[r²SCAN] D024 TiPt₃, -2% biaxial strain in the (0001) plane: energy relative to the unstrained cell = 19.66 meV/atom, mean in-plane stress, positive in tension = -10.41 GPa
[evGW0@r2SCAN] HgSb₂SeSCl₂ (#8), +2% biaxial strain in the (100) plane: theoretical band gap = 2.37 eV
[r²SCAN] SnSi₅ (#42) (remark: doubtful: the gap is so narrow that the bands may be inverted): mean electron mass = 0.19 m_e
[rVV10] TiPt₃S₃Se₅ (#156): density = 7.332 g/cm³, mean distance to the nearest neighbour = 2.516 Å, lattice constant a = 3.690 Å, lattice constant c = 21.59 Å, mean distance from the Ti site to its 6 nearest neighbours = 2.608 Å
[PET-OMat-S (machine-learned potential)] Sc₆Bi₂SbTe₃ (#12): bulk modulus = 58 GPa
[GGA-PBEsol] WInO₄ (#65), +1% uniaxial strain along [010]: theoretical band gap = 0.00 eV
[HSE] Ba₂SrIn₂As₄ (#12), +2.4% biaxial strain in the (001) plane: lattice constant a = 17.16 Å, lattice constant b = 4.457 Å, lattice constant c = 7.789 Å, density = 5.258 g/cm³, mean distance to the nearest neighbour = 2.866 Å, shortest distance from In to its first shell of neighbours = 2.606 Å
[GGA-PBEsol] TaNb₂Mn₃ (#139), I4/mmm order with 67% unlike pairs: volume = 13.9 Å³/atom